compound, theory, remark, result
a single Zn adatom at a close-packed step of Ni(100), r2SCAN+rVV10, this method missed its lab check on barriers, "terrace migration energy for hopping, upper terrace 0.499 eV; energy barrier for hops parallel to the step, at its lower edge 0.375 eV; step-descent barrier by hopping, from the upper step edge 0.747 eV; E_ES (hopping), descent saddle relative to terrace saddle 0.405 eV; energy barrier for an adatom at the upper step edge to descend by exchange with a step-edge atom 0.971 eV; Ehrlich-Schwoebel (ES) barrier, exchange mechanism, as descent saddle minus terrace saddle 0.628 eV"
a single Bi adatom at an A step (with a square microfacet) of Rh(111), RPBE, the same calculation in r2SCAN+rVV10 missed its lab check on barriers, "terrace migration energy for hopping, upper terrace 0.167 eV; energy barrier for hops parallel to the step, at its lower edge 0.398 eV; step-descent barrier by hopping, from the upper step edge 0.450 eV; E_ES (hopping), descent saddle relative to terrace saddle 0.373 eV; energy barrier for an adatom at the upper step edge to descend by exchange with a step-edge atom 0.702 eV; Ehrlich-Schwoebel (ES) barrier, exchange mechanism, as descent saddle minus terrace saddle 0.626 eV"
a single Nb adatom at a close-packed step of Ta(110), r2SCAN+rVV10, this method missed its lab check on barriers; the slab's magnetism may be an artefact, "terrace migration energy for hopping, upper terrace 0.374 eV; step-descent barrier by hopping, from the upper step edge 1.825 eV; E_ES (hopping), descent saddle relative to terrace saddle 1.379 eV; energy barrier for an adatom at the upper step edge to descend by exchange with a step-edge atom 0.389 eV; Ehrlich-Schwoebel (ES) barrier, exchange mechanism, as descent saddle minus terrace saddle -0.057 eV"
one adsorbed aluminum atom at a step with a triangular microfacet (B type) on the (0001) surface of hafnium, PBEsol, the same calculation in r2SCAN+rVV10 missed its lab check on barriers, "terrace migration energy for hopping, upper terrace 0.278 eV; energy barrier for hops parallel to the step, at its lower edge 0.378 eV; step-descent barrier by hopping, from the upper step edge 1.009 eV; E_ES (hopping), descent saddle relative to terrace saddle 0.796 eV; energy barrier for an adatom at the upper step edge to descend by exchange with a step-edge atom 0.157 eV; Ehrlich-Schwoebel (ES) barrier, exchange mechanism, as descent saddle minus terrace saddle -0.055 eV"
"Au/Pt(100), single adatom at a close-packed step", RPBE, the same calculation in r2SCAN+rVV10 missed its lab check on barriers, "terrace migration energy for hopping, upper terrace 0.492 eV; energy barrier for hops parallel to the step, at its lower edge 0.331 eV; step-descent barrier by hopping, from the upper step edge 0.444 eV; E_ES (hopping), descent saddle relative to terrace saddle -0.090 eV; energy barrier for an adatom at the upper step edge to descend by exchange with a step-edge atom 1.171 eV; Ehrlich-Schwoebel (ES) barrier, exchange mechanism, as descent saddle minus terrace saddle 0.638 eV"